DFT results

r²SCAN + Landauer transport predicts that the Al-rich APB on (1 0 0) with R = 1/2[1 -1 1] in CsCl-type RuAl (remark: this method missed its lab check on pure metals' clean boundaries) has a Sharvin-corrected specific resistance of 1.90 fΩ m², a mean electron reflectivity of 70.7 % and a ballistic Landauer conductance per unit area of 0.3718 ×10¹⁵ S/m².
r²SCAN + Landauer transport gives the (552)/(112) asymmetric tilt interface between two fcc Ir grains in the Σ3 misorientation about [1-10] (remark: this method missed its lab check) a Sharvin-corrected specific resistance of 0.237 fΩ m², a mean electron reflection probability for incidence from the (552) grain of 31.7 %, a mean electron reflection probability for incidence from the (112) grain of 32.3 % and a ballistic Landauer conductance per unit area of 1.352 ×10¹⁵ S/m².